DFT results

r²SCAN+rVV10 predicts that the band of the rock of SiH2 bonded to N and O (one mode per cell) at the reacting site before the step O-SiH2(NEt2)* + H2O → O-SiH2(OH)* + HNEt2 (earlier: SiH2(NEt2)2 binds at O-H and loses NEt2 as HNEt2) on amorphous InGaZnO4 with 6.9 OH per nm² (1.2 nm² cell) (remark: not checked against measurements; one small patch, and a learned potential made the glass) has an infrared intensity per cell for polarization perpendicular to the surface of 8.2 km/mol.
rev-vdW-DF2 predicts that the band of the rock of CH3 bonded to C (mixed with the rock of CH2 bonded to C and N; the 2nd highest in wavenumber of 3 such; one mode per cell) at the reacting site after the step Ge-H* + Hf(NEtMe)4 → Ge-Hf(NEtMe)3* + HNEtMe on Ge(100)-(2×1), with one H on each dimer atom (1.3 nm² cell) (remark: not checked against measurements; the product may have lower forms) has an infrared intensity per cell for polarization perpendicular to the surface of 0.3 km/mol.